Calculated properties

| compound | symmetry | system | functional | remark | axial hyperfine parameter b of ⁹¹Zr (defined by A∥ = a + 2b) [MHz] |
|---|---|---|---|---|---|
| monoclinic ZrO₂ | P2₁/c | V_O–Nb_Zr complex, charge 0, spin 1/2, on the O site with 4 Zr at a mean 2.21 Å, about C1 symmetry, nucleus: Zr with 6 O at 2.03 to 2.31 Å, 3.35 Å from the atom with the most spin | PBEsol on HSE06 geometries | hardly checked against measurements for such a metal; the isotropic part lacks core polarization | 1.72 |